First-principles data

formula  symmetry  method  spectral extent of optical hyperbolicity [eV]  avg. Im ε_inter for λ from 800 to 2500 nm
Al₂Zn₃Ag₂  C2/m, No. 12  r²SCAN  0.00  52
GaCo₂Sr  R3̄m, No. 166  r²SCAN  0.64  14
Ca6AgIn2  P42/mnm  r²SCAN  0.00  45
GaMg₇  P6̄m2, No. 187  r²SCAN  0.00  85
PtLaCa  P4/mmm, No. 123  r²SCAN  0.00  25
Co₃TiB₂  P6/mmm, No. 191  r²SCAN  0.00  38
Ga₆Ru₅  Immm, No. 71  r²SCAN  0.00  29
Ga₈In₆Mg  R3̄, No. 148  r²SCAN  0.00  102
In₄Zn₃AgLa₂  P4̄m2, No. 115  r²SCAN  0.00  31
Ni2SnBi  Pmmn  r²SCAN  0.00  39
Ga₆Pd  Cmcm, No. 63  r²SCAN  0.00  78
GaZnRh₃Ca  P6̄m2, No. 187  r²SCAN  0.00  51
Ti3CTe  Cmcm  r²SCAN  0.00  40
ordered Zr₁.₅Ti₀.₅Rh  P4mm, No. 99  r²SCAN  0.00  46
PdY₂Ge₆  Amm2, No. 38  r²SCAN  0.00  44
Sc5Ni4Ir  P4/mmm  r²SCAN  0.00  22
ZnNi₃B  P6₃/mmc, No. 194  r²SCAN  0.00  44
Sn₃GaIr₄Sr₂  P4̄m2, No. 115  r²SCAN  0.00  38
Ga₇AuSr₂  P4̄m2, No. 115  r²SCAN  0.00  26
Bi₂Y₃Se  P3̄m1, No. 164  r2SCAN+rVV10  0.14  11
Ga₂Zn₂Ba  I4/mmm, No. 139  r²SCAN  0.00  25
RhZn2  I41/amd  r²SCAN  0.00  29
Sr4Pd3In  Pmm2  r²SCAN  0.00  26
In₃Au₂CuSc₃  P6̄2m, No. 189  r²SCAN  0.35  34
Au₂Mg₅  C2/c, No. 15  r²SCAN  0.00  67
Ga₁₁In₃  Immm, No. 71  r²SCAN  0.00  115
Al₂Ag₃La  P6/mmm, No. 191  r²SCAN  0.00  31
La2MgRh2  P4/mbm  r²SCAN  0.00  40
AuMg₂LaGe  I4mm, No. 107  r²SCAN  0.36  23
Al₂Cu₄TiSc  I4₁/amd, No. 141  r²SCAN  0.00  25
InPd₂Ba  P6₃/mmc, No. 194  r²SCAN  0.00  18
Pd₄YAs₂  P4₂/mnm, No. 136  r²SCAN  0.00  39